Simulation summary

TaNi (P4/mmm), neutral Ta-on-Ni antisite, 32-atom cell, Ni-rich; PBEsol; defect formation energy 1.94 eV
Tl2CdGeSe4 (No. 121), neutral Ge on the Se site (Ge_Se), 32-atom supercell, elemental reference states; PET-OMAD-S (machine-learned potential); defect formation energy 2.32 eV
Mn3PtN (manganese platinum nitride) (No. 115), neutral interstitial O atom (O_i), 40-atom supercell, elemental reference states; N12 (remark: doubtful: it includes the strain energy of another functional's geometry); defect formation energy -0.55 eV
ordered Hf0.75Zr0.25P (No. 156), neutral Hf on the Zr site (Hf_Zr), 32-atom supercell, elemental reference states; vdW-DF-cx (remark: doubtful: it includes the strain energy of another functional's geometry); defect formation energy 0.27 eV
HfZrTiPdNi3As4 (No. 1), neutral As interstitial (As_i), 33-atom supercell, elemental reference states; LDA (remark: doubtful: it includes the strain energy of another functional's geometry); defect formation energy 1.30 eV
YTaGe (yttrium tantalum germanide) (No. 139), neutral Ta vacancy (V_Ta), 30-atom supercell, elemental reference states; r2SCAN+SOC (remark: doubtful: it includes the strain energy of another functional's geometry); defect formation energy 2.07 eV
ordered Zr0.25Ti1.75C (No. 6), neutral C vacancy (V_C) (site 2 of 3), 36-atom supercell, elemental reference states; PET-MAD-S 1.6 (machine-learned potential); defect formation energy 3.09 eV
intermetallic W2Ir9Pt (No. 123), neutral W on the Ir site (W_Ir) (site 3 of 4), 48-atom supercell, elemental reference states; r2SCAN+SOC (remark: doubtful: it includes the strain energy of another functional's geometry); defect formation energy 0.50 eV
In5AlAsSb5 (No. 8), neutral In on the Sb site (In_Sb) (site 4 of 5), 36-atom supercell, elemental reference states; optB88-vdW (remark: doubtful: it includes the strain energy of another functional's geometry); defect formation energy 1.44 eV
YGaF6 (yttrium gallium fluoride) (No. 225), neutral Ga vacancy (V_Ga), 32-atom supercell, elemental reference states; HSE06 (remark: doubtful: it includes the strain energy of another functional's geometry); defect formation energy 18.22 eV
Li2IrSi3 (lithium iridium silicide) (No. 194), neutral interstitial N atom (N_i), 36-atom supercell, elemental reference states; HSE06 (remark: doubtful: it includes the strain energy of another functional's geometry); defect formation energy 0.65 eV
RaGa2SiSe6 (No. 1), neutral Se vacancy (V_Se) (site 2 of 6), 30-atom supercell, elemental reference states; PET-MAD-S 1.6 (machine-learned potential); defect formation energy 2.50 eV
MgCd4Zn3S8 (Pm), neutral S vacancy (site 3 of 8), 32-atom cell, from the pure elements; HSE06 (remark: doubtful: it includes the strain energy of another functional's geometry); defect formation energy 3.49 eV
TiPd3 (I4/mmm), neutral Ti vacancy, 32-atom cell, Pd-rich; PBEsol; defect formation energy 1.53 eV
LaRu2GeN (Cmcm), neutral Ru vacancy, 30-atom cell, from the pure elements; r2SCAN; defect formation energy 1.32 eV
ordered TaW1.5Mo0.5N3 (No. 156), neutral N vacancy (V_N) (next to 3 Mo and 1 W), 48-atom supercell, elemental reference states; PBEsol; defect formation energy 1.23 eV
BaHfAs2 (barium hafnium arsenide) (No. 194), neutral Hf interstitial (Hf_i), 32-atom supercell, elemental reference states; WC (remark: doubtful: it includes the strain energy of another functional's geometry); defect formation energy 1.38 eV
Li2PdBr6 (P-31m), neutral Li vacancy, 27-atom cell, from the pure elements; rVV10; defect formation energy 3.97 eV
Sn3PtS4Se4 (No. 156), neutral Sn on the Se site (Sn_Se) (site 4 of 4), 48-atom supercell, elemental reference states; vdW-DF2 (remark: doubtful: it includes the strain energy of another functional's geometry); defect formation energy 0.39 eV
intermetallic MgLa7 (No. 225), neutral La vacancy (V_La) (next to 10 La and 2 Mg), 32-atom cell, Mg-rich growth conditions; WC (remark: doubtful: it includes the strain energy of another functional's geometry); defect formation energy 1.99 eV
intermetallic Ca2ZnGa4Al3 (No. 115), neutral Ca vacancy (V_Ca), 30-atom supercell, elemental reference states; PET-OMat-S (machine-learned potential); defect formation energy 2.35 eV
Al7P6As (No. 160), neutral As on the Al site (As_Al) (site 4 of 7), 56-atom supercell, elemental reference states; AM05 (remark: doubtful: it includes the strain energy of another functional's geometry); defect formation energy 2.43 eV
Ti3GeO8 (No. 3), neutral O vacancy (V_O) (site 3 of 4), 24-atom supercell, elemental reference states; r2SCAN; defect formation energy 4.24 eV
intermetallic Ta2Nb (No. 139), neutral interstitial O atom (O_i), 27-atom cell, Nb-rich growth conditions; HSE06 (remark: doubtful: it includes the strain energy of another functional's geometry); defect formation energy -4.33 eV
Ti4Co7Ge6 (Im-3m), neutral Co vacancy (4-fold site), 34-atom cell, from the pure elements; PBEsol; defect formation energy 1.74 eV
Sr4N2HBr (No. 166), neutral Sr vacancy (V_Sr) (3-fold site), 32-atom supercell, elemental reference states; BLYP+D3 (remark: doubtful: it includes the strain energy of another functional's geometry); defect formation energy 4.78 eV
InGa7As2Sb6 (P1), neutral Sb vacancy (site 1 of 6), 32-atom cell, from the pure elements; PET-OMat-S (machine-learned potential); defect formation energy 2.42 eV
Ba4Ca3Mg (P4/mmm), neutral H interstitial, 32-atom cell, from the pure elements; HSE06 (remark: doubtful: it includes the strain energy of another functional's geometry); defect formation energy -0.71 eV
intermetallic Mg3Gd (No. 225), neutral Mg on the Gd site (Mg_Gd), 32-atom cell, Mg-rich growth conditions; PBEsol (remark: not the ground state); defect formation energy 0.21 eV
Cd2ZnS2Se (No. 156), neutral Se vacancy (V_Se), 24-atom supercell, elemental reference states; SevenNet-l3i5 (machine-learned potential); defect formation energy 2.30 eV
YAlN2 (yttrium aluminum nitride) (No. 115), neutral Al on the Y site (Al_Y), 32-atom supercell, elemental reference states; MACE-MPA-0 (machine-learned potential); defect formation energy -0.24 eV
Ru2CoNi3Al6 (P3m1), neutral Al-on-Ru antisite (next to 8 Al, 3 Ni and 3 Ru), 48-atom cell, from the pure elements; optB86b-vdW (remark: doubtful: it includes the strain energy of another functional's geometry); defect formation energy 0.98 eV